Computed values

dihafnium silicide (I4/mcm), iron-on-hafnium substitution (Fe_Hf), 1 of 16 replaced
functional: r2SCAN
lattice parameter a: 6.504 angstrom
c-axis length: 5.167 angstrom
mean distance between the dopant and its 15 nearest neighbours: 3.132 angstrom
ΔV_atom/V_atom: -1.687 %

Hf₂Zr₂Nb₃N₇ (C2/m), (001) surface plane, d_slab = 14.0 Å
functional: PBEsol
surface energy per unit area: 2.28 J m⁻²

FeCo₃Ni₃ (P6₃/m), (101̄0) surface plane, d_slab = 11.3 Å
functional: HSE06
calculated band gap Eg: 0.00 eV

Pb₆S₅ (C2/m), (110) surface plane, d_slab = 17.6 Å
functional: N12
N(E) within ~0.2 eV of EF: 0.275 states/eV per atom

W₂Fe₃P (P6₃/mmc), (101̄0) surface plane, d_slab = 4.1 Å
functional: HSE06
WF: 4.78 eV

Ba₂AuAg₃Sn₄ (P4̄m2), neutral vacant silver site (Va_Ag) (5-fold site), 30-atom simulation cell, with respect to the elemental phases
functional: HSE06
remark: doubtful: it includes the strain energy of another functional's geometry
ΔEf: 0.76 eV

Au2Ag3 (R-3m), (10-11) surface, 9.9 Å film
functional: r2SCAN
average nearest-neighbor distance ⟨dNN⟩: 2.831 angstrom
film thickness (nucleus to nucleus): 9.174 angstrom
minimum interatomic distance: 2.812 angstrom

Ti2Pt2In (P4/mbm)
functional: r2SCAN+SOC
atomic volume: 17.1 Å³ per atom

SiGeC2 (Cm)
functional: HSE06
calculated band gap Eg: 2.91 eV

Rh2NiZn3 (P-3m1), (10-10) surface, 7.2 Å film
functional: r2SCAN
N(E) within ~0.2 eV of EF: 0.824 states/eV per atom

RbMgBi (P4/nmm), antimony-on-bismuth substitution (Sb_Bi), 1 of 8 replaced
functional: PET-OMAD-S (machine-learned potential)
substitution energy E_sub: -0.27 eV

BaZn, (110) film, about 11 Å thick, with Zr for the outermost Ba
functional: MS-PBEl
N(E) within ~0.2 eV of EF: 1.082 states/eV per atom

CuHfNS (R3̄m), (112̄0) surface plane, d_slab = 7.2 Å
functional: HSE12
calculated minimum vertical band gap: 2.315 eV

Ru₃Ir (Imm2)
functional: LDA
remark: doubtful: it includes the strain energy of another functional's geometry
formation energy from the elements: -0.03 eV/atom

TiWCoPtSi₄ (Cm)
functional: PBEsol
N(E) within ~0.4 eV of EF: 0.533 states/eV per atom

TiSn₃S₆Se₂ (R3̄m), neutral lithium in an interstitial position (Liᵢ), 24-atom simulation cell, with respect to the elemental phases
functional: r2SCAN
ΔEf: -2.46 eV

BeTlBr₃ (C2/m)
functional: r2SCAN
directional harmonic mean hole mass ⟨1/mh*⟩⁻¹: 1.526 m₀

Co₂Al₅ (P6₃/mmc), ruthenium-on-aluminum substitution (Ru_Al) (next to 6 Al and 6 Co), 1 of 20 replaced
functional: PBEsol
substitution energy E_sub: 0.97 eV

Fe2Ge (P-62m), Al substituting for Fe (12-fold site), 1 in 18
functional: r2SCAN
remark: doubtful: the cells may differ in a second way, such as a distortion that only some of them made, so their differences needn't come from the stated change
lattice parameter a: 6.626 angstrom
c-axis length: 2.962 angstrom
mean distance between the dopant and its 12 nearest neighbours: 2.642 angstrom
ΔV_atom/V_atom: 0.875 %

FrLiWO4 (I-4), neutral O interstitial, 28-atom cell, from the pure elements
functional: r2SCAN
ΔEf: 2.41 eV

Hf₂ZrNi₄Si₄ (C2/m)
functional: LDA
N(E) within ~0.4 eV of EF: 0.384 states/eV per atom

MgTa₃Fe₈ (P3m1), neutral antisite magnesium on the tantalum sublattice (Mg_Ta) (next to 12 Fe, 1 Mg and 3 Ta), 36-atom simulation cell, with respect to the elemental phases
functional: r2SCAN
remark: doubtful: it includes the strain energy of another functional's geometry
ΔEf: 0.41 eV

InAl3As4 (P3m1), (11-20) surface, 4.1 Å film
functional: HLE16
calculated band gap Eg: 2.69 eV

Sc₄BiSe₃ (Pmmm), neutral antisite scandium on the bismuth sublattice (Sc_Bi), 32-atom host supercell
functional: HSE06
N(E) within ~0.4 eV of EF: 0.480 states/eV per atom

BaLaAuTe₃ (Cmcm), neutral vacant gold site (Va_Au), 36-atom host supercell
functional: r2SCAN
average outward displacement of the defect's nearest neighbors: 0.040 angstrom
largest host-atom relaxation distance: 0.096 angstrom

Nb₅W₃ (P4/mmm)
functional: r2SCAN+SOC
atomic volume: 17.1 Å³ per atom

Pt₄SSe₅Te₂ (P3m1), chlorine-on-selenium substitution (Cl_Se) (site 1 of 5), 1 of 15 replaced
functional: rev-vdW-DF2
N(E) within ~0.4 eV of EF: 0.335 states/eV per atom

NbNi₃ (R3̄m), (0001) surface plane, d_slab = 12.8 Å
functional: r2SCAN
N(E) within ~0.2 eV of EF: 0.460 states/eV per atom

Bi₂S₂Te (R3̄m), two-dimensional crystal, 3-layer slab
functional: r2SCAN+rVV10
calculated minimum vertical band gap: 1.506 eV

α-TiAu, yttrium-on-titanium substitution (Y_Ti), 1 of 16 replaced
functional: MS1
N(E) within ~0.4 eV of EF: 0.605 states/eV per atom

TiCo₄Ge₆ (I4̄2m), (100) surface plane, d_slab = 9.1 Å
functional: r2SCAN
WF: 4.52 eV

caesium tetrachloroaluminate (Pnma), (100) surface plane, d_slab = 11.6 Å
functional: LDA
electron affinity χ: 2.29 eV